Computed values

Crystal & Symmetry & Method & Result \\
\hline
ReGa3 & P42/mnm & r2SCAN+rVV10 & ΔH_f -0.1 eV/atom \\
AgGaTeSe & Cc & r2SCAN+rVV10 & cell volume per atom 27 Å³ per atom \\
NbO(AsO4) & P4/n & HSE06 & calculated smallest valence-to-conduction band separation at the same k-point 5.07 eV \\
Ca2Sn3O8 & C2/m & HSE06 & calculated smallest valence-to-conduction band separation at the same k-point 4.60 eV; calculated energy gap including spin-orbit interaction 4.33 eV \\